DFT results

With r2SCAN molecular dynamics, we obtain for the recoil ejection of OH from the surface of hydroxylated MgO(111), with 13.1 bridging OH per nm² (individual trajectory after a 6.9 eV surface-normal kick toward the vacuum on OH as a whole, linked to the slab by 3 O–Mg bonds, its O located 0.96 Å below the uppermost atom, 0.91 nm² cell at 0 K) (remark: the fragment may still share charge with the slab where its flight was stopped) a maximum atomic displacement in the slab as the OH clears the surface of 0.22 Å.

Calculations on the recoil ejection of GeCl2 from the surface of Cl-modified Ge(100) (12.5 Cl atoms/nm² added to the clean p(2×2) buckled-dimer surface) (3.313 eV center-of-mass recoil of GeCl2 along the outward normal, with its Ge atom 1.46 Å below the highest atom and 2 Ge-Ge bonds to the substrate, cell area 1.28 nm², T = 0 K, one trajectory) with r2SCAN molecular dynamics yield a maximum atomic displacement in the slab as the GeCl2 clears the surface of 0.67 Å.